Simulation summary

Na<sub>2</sub>PaBr<sub>6</sub> (No. 163) was studied in r²SCAN+rVV10, where its average QTAIM atomic volume of Na equals 9.5 Å3, its average QTAIM atomic volume of Pa equals 20.7 Å3 and its average QTAIM atomic volume of Br equals 41.1 Å3. Within DFT-r2SCAN, Ba<sub>3</sub>Ca<sub>3</sub>Cr<sub>2</sub>N<sub>8</sub> (No. 19) is found to have an average QTAIM atomic volume of Ba of 24.7 Å3, an average QTAIM atomic volume of Ca of 13.0 Å3, an average QTAIM atomic volume of Cr of 7.6 Å3 and an average QTAIM atomic volume of N of 17.6 Å3. L12 UIn<sub>3</sub> was studied in DFT-r2SCAN, where its average QTAIM atomic volume of U equals 24.0 Å3 and its average QTAIM atomic volume of In equals 25.1 Å3. C40 TaGe<sub>2</sub> was studied in DFT-r2SCAN, where its average QTAIM atomic volume of Ta equals 14.8 Å3 and its average QTAIM atomic volume of Ge equals 16.7 Å3. Within DFT-r2SCAN, Sc3Rh4As4 (Immm) is found to have an average QTAIM atomic volume of Sc of 11.0 Å3, an average QTAIM atomic volume of Rh of 17.6 Å3 and an average QTAIM atomic volume of As of 19.3 Å3. CaNiAl<sub>4</sub> (No. 51) was studied in DFT-r2SCAN, where its average QTAIM atomic volume of Ca equals 13.9 Å3, its average QTAIM atomic volume of Ni equals 30.7 Å3 and its average QTAIM atomic volume of Al equals 15.0 Å3. Within r²SCAN+rVV10, C<sub>10</sub>H<sub>11</sub>NO<sub>8</sub>Zn (No. 4) is found to have an average QTAIM atomic volume of N of 10.6 Å3, an average QTAIM atomic volume of H of 3.7 Å3, an average QTAIM atomic volume of Zn of 9.0 Å3, an average QTAIM atomic volume of C of 8.0 Å3 and an average QTAIM atomic volume of O of 15.5 Å3. MgZnGa4 (P-1) was studied in DFT-r2SCAN, where its average QTAIM atomic volume of Mg equals 6.8 Å3, its average QTAIM atomic volume of Zn equals 17.4 Å3 and its average QTAIM atomic volume of Ga equals 21.3 Å3. Within DFT-r2SCAN, NiSnSb (No. 31) is found to have an average QTAIM atomic volume of Ni of 14.8 Å3, an average QTAIM atomic volume of Sn of 22.8 Å3 and an average QTAIM atomic volume of Sb of 24.9 Å3. K2ZnTe2 (Ibam) was studied in r²SCAN+rVV10, where its average QTAIM atomic volume of K equals 23.4 Å3, its average QTAIM atomic volume of Zn equals 15.8 Å3 and its average QTAIM atomic volume of Te equals 55.5 Å3. Within DFT-r2SCAN, YSc5Ag4 (P4/mmm) is found to have an average QTAIM atomic volume of Y of 25.2 Å3, an average QTAIM atomic volume of Sc of 14.9 Å3 and an average QTAIM atomic volume of Ag of 28.6 Å3. Sc8Ni2In (C2/m) was studied in DFT-r2SCAN, where its average QTAIM atomic volume of Sc equals 17.5 Å3, its average QTAIM atomic volume of Ni equals 29.3 Å3 and its average QTAIM atomic volume of In equals 39.0 Å3.